DFT results

low quartz (silica), vacant Si site next to Si-site P (Va_Si–P_Si), μ_tot(q = -2) = 1 μB, μ_tot(q = -3) = 0 μB, q = -3 in a metastable atomic configuration by DFT (r2SCAN) (remark: one charge is never the lowest (negative U); an unsure charge correction; such values missed their lab check) => relaxation energy in charge state -2, from the equilibrium geometry of charge state -3 1.13 eV, relaxation energy in charge state -3, from the equilibrium geometry of charge state -2 1.78 eV
beta-silicon nitride, vacant N site next to N-site C (Va_N–C_N), 3-fold Si-coordinated N site (mean distance 1.73 Å) and 3-fold Si-coordinated N site (mean distance 1.74 Å), total magnetic moment 0 μB for q = +2 and 1 μB for q = +1, metastable configuration for q = +1 by HISS (remark: one charge is never the lowest (negative U); such values missed their lab check) => relaxation energy in charge state +2, from the equilibrium geometry of charge state +1 1.83 eV, Huang–Rhys factor on the q = +2 potential energy surface, starting from the q = +1 structure 55, 1D effective phonon energy ħΩ, charge +2, +2/+1 CCD 30 meV, relaxation energy in charge state +1, from the equilibrium geometry of charge state +2 2.08 eV, Huang–Rhys factor on the q = +1 potential energy surface, starting from the q = +2 structure 52, 1D effective phonon energy ħΩ, charge +1, +2/+1 CCD 37 meV
zinc-blende gallium arsenide, vacant As site next to As-site C (Va_As–C_As), total magnetic moment 0 μB for q = +2 and 1 μB for q = +1 by HISS (remark: one charge is never the lowest (negative U); such values missed their lab check) => relaxation energy in charge state +2, from the equilibrium geometry of charge state +1 0.59 eV, Huang–Rhys factor on the q = +2 potential energy surface, starting from the q = +1 structure 43, 1D effective phonon energy ħΩ, charge +2, +2/+1 CCD 14 meV, relaxation energy in charge state +1, from the equilibrium geometry of charge state +2 0.33 eV, Huang–Rhys factor on the q = +1 potential energy surface, starting from the q = +2 structure 27, 1D effective phonon energy ħΩ, charge +1, +2/+1 CCD 12 meV
alpha-Al2O3 (space group R-3c), Ag on Al's site, net spin 1 μB at charge +1 and 2 μB at charge 0 by HISS (remark: such values missed their lab check) => relaxation energy in charge state +1, from the equilibrium geometry of charge state 0 1.13 eV, Huang–Rhys factor on the q = +1 potential energy surface, starting from the q = 0 structure 16, 1D effective phonon energy ħΩ, charge +1, +1/0 CCD 60 meV, relaxation energy in charge state 0, from the equilibrium geometry of charge state +1 1.28 eV, Huang–Rhys factor on the q = 0 potential energy surface, starting from the q = +1 structure 18, 1D effective phonon energy ħΩ, charge 0, +1/0 CCD 61 meV